Relaxed structures from a DFT study of these cases:
- interstitial H in Nb4N3 (I4/mmm)
- a neutral N vacancy in Nb4N3 (I4/mmm); the lowest of the inequivalent N sites
- H trapped at a vacancy of N in Nb4N3 (I4/mmm); the lowest of the inequivalent N sites, H next to 6 Nb
- a neutral Nb vacancy in Nb4N3 (I4/mmm); the lowest of the inequivalent Nb sites
- H trapped at a vacancy of Nb in Nb4N3 (I4/mmm); the lowest of the inequivalent Nb sites
- H migration by the interstitial mechanism in Nb4N3 (I4/mmm)

They can include metastable forms, forms that only their symmetry keeps from distorting, and reference structures, such as a clean host or a free molecule. Many lattices were held, and may come from another functional. Learned potentials proposed many of the starting structures, and made any amorphous part.

A supercell (1 H, 48 N and 64 Nb atoms), relaxed in r2SCAN:
113
Lattice="0 8.8561 8.6763 -8.8561 0 8.6763 8.8561 0 8.6763" pbc="T T T"
Nb -0.001 0.001 2.226
Nb -2.219 0.002 4.314
Nb 2.209 -0.001 4.309
Nb -0.002 2.212 4.308
Nb -4.434 0.002 6.383
Nb -0.001 0.001 6.383
Nb 4.423 0 6.376
Nb -0.002 4.426 6.375
N -0.004 2.214 6.479
Nb -2.218 2.212 6.555
Nb 2.21 2.213 6.559
N -4.434 0 8.64
Nb -2.219 0.005 8.647
N -0.004 0 8.64
Nb -4.431 2.216 8.646
Nb -0.005 2.216 8.646
Nb 4.425 2.209 8.647
Nb -2.218 4.44 8.646
N -0.005 4.427 8.64
Nb 2.207 4.428 8.647
Nb -0.016 6.64 8.646
Nb -6.646 2.212 10.72
Nb -2.218 2.212 10.721
Nb 2.21 2.213 10.72
Nb 6.638 2.214 10.721
Nb -2.219 6.641 10.747
Nb 2.211 6.64 10.721
N 6.639 0.001 10.82
N -4.432 2.215 10.817
N -0.004 2.215 10.817
N 4.424 2.212 10.817
N -2.218 4.424 10.82
N 2.21 4.426 10.817
N -0.002 6.641 10.82
Nb -4.434 0.002 10.895
Nb -0.001 0.002 10.896
Nb 4.423 0.001 10.903
Nb -4.433 4.426 10.903
Nb -0.001 4.426 10.902
Nb 4.423 4.425 10.896
Nb -2.218 0.002 12.978
Nb 2.21 0 12.985
N -6.645 2.213 12.978
Nb -4.432 2.213 12.985
N -2.217 2.213 12.977
Nb -0.003 2.213 12.985
N 2.211 2.213 12.978
Nb 4.424 2.213 12.985
N 6.639 2.213 12.978
Nb -6.646 4.426 12.985
Nb -2.219 4.424 12.99
Nb 2.209 4.427 12.985
Nb 6.638 4.424 12.978
Nb -4.434 6.641 12.991
N -2.217 6.641 12.989
Nb 0 6.641 12.99
N 2.211 6.641 12.978
Nb 4.422 6.641 12.979
Nb -0.002 0 15.052
Nb -4.434 4.424 15.059
Nb -0.002 4.425 15.059
Nb 4.423 4.426 15.052
N -2.218 0.002 15.151
N -4.432 2.211 15.156
Nb -2.218 2.215 15.232
N -0.004 2.211 15.156
Nb 2.209 2.213 15.235
N 4.424 2.215 15.156
N -6.647 4.427 15.156
N -2.218 4.428 15.158
N 2.211 4.427 15.156
N 6.638 4.424 15.151
Nb -6.644 6.641 15.233
N -4.43 6.641 15.159
Nb -2.218 6.641 15.236
N -0.005 6.641 15.158
Nb 2.207 6.641 15.233
N 4.42 6.641 15.152
Nb 6.638 6.641 15.21
N -2.218 8.854 15.158
N 2.211 8.855 15.156
Nb -0.004 2.209 17.323
N -4.434 4.425 17.316
Nb -2.219 4.42 17.323
N -0.004 4.425 17.317
Nb 2.212 4.427 17.323
N 4.424 4.428 17.317
Nb -4.438 6.641 17.323
Nb 0.003 6.641 17.323
Nb 4.432 6.641 17.323
H 6.642 6.641 17.318
Nb 6.638 8.842 17.322
Nb -6.65 8.854 17.323
Nb 2.212 8.855 17.323
N 4.424 8.853 17.317
Nb -2.218 6.64 19.393
Nb 2.208 6.64 19.399
N -0.003 2.212 19.493
N -2.218 4.427 19.49
N 2.211 4.426 19.493
N -4.431 6.642 19.49
N -0.005 6.641 19.49
N 4.421 6.642 19.497
N -6.646 8.854 19.494
N -2.218 8.854 19.49
N 2.211 8.855 19.493
Nb -0.001 4.425 19.572
N -2.218 6.641 21.643
Nb -0.001 6.641 21.655
N 2.211 6.641 21.655
N -0.001 6.641 23.827
N 2.209 8.855 23.832
N -0.005 8.853 25.993

A supercell (1 H, 47 N and 64 Nb atoms), relaxed in r2SCAN:
112
Lattice="0 8.8561 8.6763 -8.8561 0 8.6763 8.8561 0 8.6763" pbc="T T T"
Nb 0 0.043 2.198
Nb -2.188 0.006 4.324
H 0 0.026 4.314
Nb 2.189 0.007 4.324
Nb 0 2.217 4.254
Nb 0 0.012 6.422
Nb 0 4.424 6.399
N -6.641 0.001 6.512
N -2.216 0.001 6.502
N 2.217 0.001 6.501
N 6.642 0.001 6.512
N -4.426 2.215 6.513
N -0.001 2.218 6.476
N 4.424 2.216 6.513
Nb -2.196 2.217 6.599
Nb 2.194 2.217 6.6
Nb -6.645 0.005 8.683
N -4.433 0.001 8.673
Nb -2.215 0.005 8.672
N -0.001 0.003 8.677
Nb 2.214 0.005 8.672
N 4.431 0.001 8.674
Nb 6.644 0.005 8.683
Nb -4.442 2.215 8.68
Nb 0 2.219 8.703
Nb 4.441 2.215 8.68
Nb -2.214 4.427 8.667
N -0.001 4.427 8.668
Nb 2.213 4.427 8.667
Nb -0.001 6.644 8.66
N -2.201 0.011 10.849
N 2.201 0.011 10.849
Nb -6.697 2.216 10.781
Nb -2.229 2.217 10.757
N -0.001 2.214 10.848
Nb 2.227 2.217 10.757
Nb 6.696 2.216 10.781
N -6.62 4.448 10.845
N -2.201 4.419 10.846
N 2.201 4.419 10.847
N 6.619 4.448 10.845
N -4.429 6.644 10.846
Nb -2.206 6.615 10.759
Nb 2.204 6.615 10.759
N 4.427 6.644 10.846
N -0.001 6.668 10.822
Nb -4.399 0.015 10.924
Nb 4.399 0.015 10.924
N -4.464 2.215 10.866
N 4.463 2.215 10.866
Nb -4.399 4.417 10.926
Nb 0 4.435 10.93
Nb 4.399 4.417 10.926
Nb -2.218 0.004 13.024
Nb 2.217 0.004 13.024
N -6.629 2.215 13.024
Nb -4.435 2.217 13.024
N -2.213 2.216 13.022
Nb 0 2.221 12.991
N 2.213 2.216 13.022
Nb 4.435 2.218 13.024
N 6.629 2.215 13.024
Nb -6.65 4.422 13.001
Nb -2.212 4.429 13.024
Nb 2.212 4.429 13.024
Nb 6.649 4.422 13.001
N -6.64 6.639 13.017
Nb -4.425 6.644 13.01
N -2.214 6.647 13.016
N 2.213 6.647 13.017
Nb 4.425 6.643 13.01
N 6.64 6.639 13.017
Nb 0 6.665 13.011
Nb 0 0.025 15.092
Nb -4.43 4.432 15.087
Nb 0 4.405 15.098
Nb 4.43 4.432 15.087
Nb -4.426 8.855 15.089
Nb 4.426 8.855 15.089
N -0.001 2.215 15.214
N -6.641 4.429 15.175
N -2.214 4.431 15.192
N 2.214 4.431 15.192
N 6.642 4.429 15.175
N -4.428 6.644 15.183
N -0.001 6.638 15.18
N 4.426 6.644 15.183
Nb -2.207 2.217 15.295
Nb 2.205 2.217 15.295
Nb -6.639 6.643 15.277
Nb -2.219 6.641 15.284
Nb 2.217 6.641 15.284
Nb 6.636 6.643 15.277
N -4.425 4.429 17.35
N -0.001 4.441 17.343
N 4.423 4.429 17.35
Nb -0.001 6.636 17.346
Nb 0 2.216 17.442
Nb -2.209 4.424 17.365
Nb 2.208 4.424 17.365
Nb -4.429 6.643 17.357
Nb 4.428 6.643 17.357
Nb -2.205 6.666 19.442
Nb 2.203 6.667 19.442
N -0.001 6.615 19.503
N -6.618 8.836 19.518
N 6.617 8.836 19.518
Nb 0 4.382 19.579
Nb 0 8.848 19.611
Nb 0 6.626 21.686
N -0.001 6.648 23.849
N -0.001 8.843 26.006

A supercell (1 H, 47 N and 64 Nb atoms), relaxed in r2SCAN:
112
Lattice="0 8.8561 8.6763 -8.8561 0 8.6763 8.8561 0 8.6763" pbc="T T T"
Nb 0.001 0.07 2.218
H -0.001 2.213 2.169
Nb -2.216 0.004 4.327
Nb 2.216 0.004 4.327
Nb -0.001 2.214 4.28
N -2.232 2.213 4.356
N 2.23 2.213 4.356
Nb 0 0.002 6.404
Nb 0.001 4.425 6.404
N -6.642 0 6.516
N -2.215 0.001 6.499
N 2.215 0.001 6.499
N 6.643 -0.001 6.516
N -4.427 2.214 6.513
N -0.001 2.214 6.477
N 4.424 2.213 6.513
Nb -2.2 2.215 6.605
Nb 2.197 2.215 6.605
N -4.433 0.001 8.674
Nb -2.214 0.007 8.666
N 0 0.004 8.673
Nb 2.213 0.007 8.666
N 4.432 0.001 8.674
Nb -4.441 2.215 8.683
Nb 0 2.215 8.698
Nb 4.441 2.215 8.682
Nb -2.215 4.421 8.666
N 0 4.426 8.673
Nb 2.214 4.422 8.667
Nb 0 6.643 8.669
N -0.001 8.838 8.66
N -2.197 0.02 10.845
N 2.198 0.02 10.845
Nb -6.713 2.215 10.797
Nb -2.231 2.216 10.757
N 0 2.213 10.845
Nb 2.232 2.217 10.757
Nb 6.712 2.214 10.797
N -2.199 4.412 10.846
N 2.195 4.413 10.846
N 6.613 4.456 10.846
N -4.428 6.639 10.846
Nb -2.206 6.606 10.767
Nb 2.206 6.607 10.767
N 4.428 6.639 10.846
N 0 6.69 10.828
N -2.239 8.831 10.846
N 2.241 8.832 10.846
Nb -4.392 0.005 10.926
Nb 4.392 0.005 10.926
N -4.477 2.212 10.864
N 4.477 2.211 10.864
Nb -4.393 4.417 10.925
Nb -0.002 4.444 10.936
Nb 4.39 4.417 10.925
Nb -2.208 0 13.026
Nb 2.207 0 13.026
Nb -4.43 2.213 13.024
N -2.212 2.213 13.02
Nb -0.001 2.214 12.994
N 2.211 2.213 13.019
Nb 4.428 2.213 13.024
Nb -6.643 4.424 13.003
Nb -2.207 4.427 13.026
Nb 2.205 4.427 13.026
Nb 6.641 4.423 13.003
N -6.643 6.637 13.018
Nb -4.429 6.642 13.013
N -2.215 6.646 13.018
N 2.213 6.646 13.018
Nb 4.427 6.643 13.012
N 6.641 6.637 13.018
Nb 0 6.656 13.01
Nb 0 0.016 15.086
Nb -4.427 4.428 15.089
Nb 0.001 4.411 15.086
Nb 4.43 4.428 15.089
Nb -4.427 8.855 15.088
Nb 4.428 8.855 15.088
N -0.002 2.214 15.214
N -6.639 4.429 15.176
N -2.212 4.43 15.193
N 2.215 4.43 15.192
N 6.642 4.428 15.176
N -4.429 6.642 15.184
N -0.001 6.638 15.179
N 4.427 6.642 15.184
Nb -2.212 2.215 15.29
Nb 2.209 2.215 15.289
Nb -6.642 6.644 15.28
Nb -2.216 6.642 15.28
Nb 2.213 6.643 15.281
Nb 6.64 6.643 15.28
N -0.001 4.447 17.337
Nb 0 6.642 17.345
Nb 0 2.214 17.412
N -4.424 4.43 17.351
Nb -2.209 4.428 17.366
Nb 2.208 4.428 17.366
N 4.423 4.429 17.351
Nb -4.429 6.643 17.357
Nb 4.428 6.643 17.357
Nb -6.648 8.855 17.366
Nb 6.646 8.855 17.365
Nb -2.206 6.682 19.444
Nb 2.205 6.682 19.444
N 2.239 4.456 19.522
N 0 6.592 19.505
Nb -0.002 4.356 19.572
Nb 0 8.837 19.612
Nb -0.001 6.629 21.687
N -0.001 6.646 23.855

A supercell (1 H, 47 N and 64 Nb atoms), relaxed in r2SCAN:
112
Lattice="0 8.8561 8.6763 -8.8561 0 8.6763 8.8561 0 8.6763" pbc="T T T"
Nb 0.002 0.001 2.152
N 0 2.207 2.204
Nb -2.224 0.001 4.368
Nb 2.226 0.001 4.369
Nb 0.001 2.226 4.368
Nb -4.431 0.002 6.424
Nb 0.001 0.003 6.426
Nb 4.434 0.002 6.424
Nb 0.002 4.434 6.424
N 0 2.219 6.525
Nb -2.217 2.215 6.579
Nb 2.217 2.215 6.58
H -8.856 0 8.675
Nb -6.636 0.001 8.676
Nb -2.216 -0.001 8.676
Nb 2.218 -0.001 8.676
Nb -4.447 2.219 8.676
Nb 0.001 2.216 8.676
Nb 4.449 2.219 8.676
N -4.428 4.427 8.676
Nb -2.219 4.449 8.676
Nb 2.22 4.448 8.676
N 4.428 4.427 8.675
N 0 4.451 8.675
Nb 0 6.636 8.675
Nb -6.654 2.2 10.733
Nb 6.655 2.2 10.733
Nb -2.2 6.653 10.733
Nb 2.202 6.654 10.733
N -4.434 2.217 10.847
Nb -2.217 2.216 10.771
N 0 2.219 10.826
Nb 2.217 2.216 10.771
N 4.435 2.216 10.847
N -6.64 4.42 10.847
N -2.212 4.433 10.847
N 2.215 4.434 10.847
N 6.644 4.42 10.847
N -4.42 6.645 10.846
N 4.422 6.646 10.847
Nb -4.431 0.003 10.926
Nb 0.002 0.002 10.924
Nb 4.434 0.003 10.927
Nb -4.426 4.431 10.931
Nb 0.002 4.435 10.927
Nb 4.43 4.431 10.93
N 0.001 6.653 10.88
N -2.203 8.855 10.881
N 2.208 8.855 10.881
Nb -2.224 0.001 12.983
Nb 2.226 0.001 12.983
N -6.646 2.21 12.998
Nb -4.427 2.207 13.014
N -2.207 2.21 13.029
Nb 0.001 2.226 12.983
N 2.21 2.21 13.029
Nb 4.429 2.207 13.014
N 6.649 2.21 12.998
Nb -6.648 4.429 13.014
Nb -2.206 4.429 13.014
Nb 2.208 4.429 13.014
Nb 6.65 4.429 13.014
N -6.646 6.649 13.029
Nb -4.427 6.65 13.014
N -2.207 6.649 12.998
Nb 0.001 6.632 13.044
N 2.21 6.649 12.998
Nb 4.429 6.65 13.014
N 6.649 6.649 13.028
N 0.001 2.207 15.147
Nb -4.426 4.431 15.097
Nb 0.002 4.426 15.101
Nb 4.43 4.431 15.097
Nb 0.001 0.001 15.199
N -4.421 2.216 15.181
N 4.422 2.216 15.181
N -6.641 4.433 15.181
N -2.212 4.419 15.181
N 2.216 4.419 15.181
N 6.644 4.432 15.181
N -4.434 6.645 15.181
N 0 6.642 15.201
N 4.435 6.645 15.181
N -2.216 8.853 15.201
N 2.218 8.854 15.202
Nb -2.201 2.199 15.294
Nb 2.202 2.2 15.294
Nb -2.217 6.636 15.256
Nb 2.217 6.636 15.256
Nb -6.654 6.653 15.294
Nb 6.655 6.652 15.294
Nb 0.001 2.218 17.352
Nb -2.219 4.408 17.352
N 0 4.403 17.352
Nb 2.22 4.407 17.352
Nb -4.447 6.636 17.352
Nb 0.001 6.638 17.352
Nb 4.449 6.636 17.352
N -4.451 8.855 17.352
N 0 8.855 17.351
N 4.452 8.855 17.352
Nb 6.638 8.854 17.352
Nb -2.217 6.637 19.447
Nb 2.218 6.637 19.447
N 0.001 6.641 19.502
N -2.215 8.855 19.503
N 2.219 8.855 19.502
Nb 0.002 4.426 19.603
Nb 0.001 6.631 21.659
N 0 6.652 23.823
N -2.204 8.854 23.823
N 2.207 8.854 23.824

A supercell (1 H, 48 N and 63 Nb atoms), relaxed in r2SCAN:
112
Lattice="0 8.8561 8.6763 -8.8561 0 8.6763 8.8561 0 8.6763" pbc="T T T"
N -2.212 0 2.169
N 2.213 0 2.169
N 0 2.216 2.178
Nb 0.001 0.002 2.275
Nb -2.195 0.007 4.341
Nb 2.196 0.007 4.341
H 0 4.429 4.338
Nb 0.001 2.179 4.354
Nb -4.427 0 6.444
Nb 4.428 0 6.444
N -2.21 0.03 6.505
N 2.211 0.03 6.505
N -4.398 2.218 6.505
N 0.001 2.192 6.515
N 4.399 2.218 6.505
Nb -2.155 2.273 6.579
Nb 2.156 2.273 6.579
Nb 0.001 2.264 8.638
Nb -2.164 4.428 8.638
Nb 2.165 4.428 8.638
Nb 0 6.593 8.638
Nb -6.648 0.005 8.673
N -4.428 0 8.689
N 0 0.009 8.68
N 4.429 0 8.689
Nb 6.649 0.005 8.673
Nb -4.432 2.22 8.673
Nb 4.433 2.221 8.673
N -4.419 4.428 8.68
N 4.42 4.428 8.68
N 0 8.848 8.68
N 0 4.428 8.768
Nb -6.643 2.216 10.727
Nb 6.644 2.216 10.727
N -2.212 0.001 10.845
N 2.213 0.001 10.845
N -4.427 2.216 10.845
Nb -2.212 2.216 10.771
N 0 2.217 10.818
Nb 2.213 2.216 10.771
N 4.428 2.216 10.845
N -2.211 4.428 10.818
N 2.212 4.428 10.818
N -4.427 6.641 10.845
Nb -2.212 6.641 10.771
N 0 6.64 10.818
Nb 2.213 6.641 10.771
N 4.428 6.641 10.845
Nb -4.428 0 10.941
Nb 4.428 0 10.941
N -6.643 4.428 10.854
N 6.644 4.428 10.854
Nb -4.429 4.428 10.951
Nb 0 4.428 10.989
Nb 4.43 4.428 10.951
N -6.645 2.218 13.003
Nb -4.435 2.233 13.017
N -2.218 2.21 13.021
Nb 0.001 2.208 13.007
N 2.219 2.21 13.021
Nb 4.436 2.233 13.017
N 6.646 2.218 13.003
Nb -6.607 4.428 13.031
Nb -2.22 4.428 13.007
Nb 2.221 4.428 13.007
Nb 6.607 4.428 13.03
Nb -4.435 6.624 13.017
N -2.218 6.647 13.021
Nb 0 6.649 13.007
N 2.219 6.647 13.021
Nb 4.436 6.624 13.017
Nb 0 0.051 15.101
Nb -4.377 4.428 15.101
Nb 0.001 4.428 15.122
Nb 4.378 4.428 15.101
Nb 0 8.806 15.101
N 0.001 2.247 15.178
N -6.619 4.428 15.192
N -2.181 4.429 15.178
N 2.182 4.429 15.178
N 6.62 4.429 15.192
N -4.457 6.639 15.182
N 0 6.61 15.178
N 4.458 6.639 15.182
N -6.645 8.827 15.182
N 6.646 8.827 15.182
Nb -2.23 2.198 15.266
Nb 2.231 2.198 15.266
Nb -6.7 6.584 15.255
Nb 6.701 6.584 15.255
Nb -2.23 6.659 15.266
Nb 2.231 6.659 15.266
Nb -4.423 6.636 17.349
Nb 4.424 6.636 17.349
Nb -2.207 8.852 17.349
Nb 2.208 8.852 17.349
Nb 0 2.212 17.353
Nb -2.216 4.429 17.353
N 0.001 4.428 17.375
Nb 2.217 4.429 17.354
Nb 0 6.645 17.353
Nb -2.212 6.641 19.404
Nb 2.213 6.641 19.404
N 0 6.641 19.53
Nb 0 4.429 19.645
Nb 0 8.855 19.627
N -2.21 6.639 21.679
N 2.211 6.639 21.679
Nb 0.001 6.677 21.707
Nb -2.195 8.849 21.693
Nb 2.196 8.849 21.693
N 0 6.665 23.868
